Formula	Symmetry	Case	Method	Remark	Result
Mo19O48	P1	-	r2SCAN+U	the magnetic order is undecided	net magnetic moment μ 0.03 Bohr magnetons per atom
HfTaMoSe6	Pm	-	r2SCAN+rVV10	-	atomic volume 22.7 Å³ per atom
SrIr5Ge3	P6_3/m	-	PET-MAD, harmonic, on a structure that the potential relaxed and DFT didn't	-	lowest zone-center optical phonon frequency (MLIP, imaginary shown as negative) 43 1/cm; ω_max(Γ) (MLIP, no LO-TO splitting) 273 1/cm; lowest phonon frequency at cell-doubling wavevectors from a machine-learning potential (negative if imaginary) 24 1/cm; most negative phonon frequency (MLIP, 0 if no imaginary modes) 0 1/cm; highest phonon wavenumber calculated with a machine-learning force field 273 1/cm; average vibrational frequency calculated with a machine-learned force field 150 1/cm
Na3In2	P4_132	-	r2SCAN, harmonic	-	lowest Γ-point optical phonon frequency (r2SCAN, negative if imaginary) 46 1/cm; ω_max(Γ) (r2SCAN, no LO-TO splitting) 176 1/cm; r2SCAN minimum phonon frequency ω_min over cell-doubling modes (< 0 if imaginary) 33 1/cm; largest imaginary phonon frequency (r2SCAN, given as negative, 0 if none) 0 1/cm; highest frequency in the r²SCAN phonon dispersion 176 1/cm; first moment of the normalized r2SCAN phonon density of states 103 1/cm
La2NiSnS6	C2/m	-	r2SCAN+rVV10	-	density 4.79 g/cm^3; E_compound − E_competing phases 138 meV atom⁻¹; cohesive energy (E_coh) 4.95 eV per atom
Ti2RuO	C2/m	-	r²SCAN	-	net magnetic moment μ 0.00 Bohr magnetons per atom
NaCa6Mn7Te14	R-3	-	r²SCAN	the magnetic order is undecided	maximum local magnetic moment 4.53 μ_B; saturation magnetization 0.50 T; Fermi-level spin polarization magnitude 100 %; magnetic energy difference ΔE = E_other − EFM (lowest-energy other order) 3 meV per magnetic atom
PtTh2H3O2	Immm	-	r2SCAN+rVV10	-	net magnetic moment μ 0.00 Bohr magnetons per atom
CsInPo2	I4/mcm	-	r2SCAN+rVV10	-	atomic volume 41.1 Å³ per atom
BaY2MnHPO2F2	R3m	-	r²SCAN	-	density 4.91 g/cm^3; E_compound − E_competing phases 125 meV atom⁻¹; cohesive energy (E_coh) 5.45 eV per atom
OsSb2O6	P-1	-	r²SCAN	-	net magnetic moment μ 0.00 Bohr magnetons per atom
CuFeCr4S8	F-43m	-	r²SCAN	-	bulk modulus K 95 GPa
Ti2MoGa	Fm-3m	-	r²SCAN	-	bulk modulus K 163 GPa
TlH3Br4	R-3c	(02-21) surface	r2SCAN+rVV10	-	surface energy per unit area 0.18 J/m2
Hf2MnIr	Fm-3m	(211) face, treated as non-magnetic	r²SCAN	-	surface energy per unit area 2.83 J/m2
Na3PbTi2(CN2)6	P-31m	(11-20) surface	r²SCAN	-	ionization potential (IP) 4.25 eV